Computed values

unsupported (101) nanosheet comprising 6 cationic layers of t-Hf$_{0.5}$Zr$_{0.5}$O$_2$ (P42/nmc), indexed on a 3.6 × 3.6 × 5.2 Å cell, Hf and Zr in alternate planes, with 2 H2O taken up on each face, doped with 2 N for O and 1 O vacancy per 45 Å² cell, dopants in the second cation layer at the face with the higher vacuum level before doping
functional: r²SCAN+rVV10
remark: not checked against measurements; includes a lasting rearrangement of the host
mean change in the bond vectors far from the dopants: 0.02 Å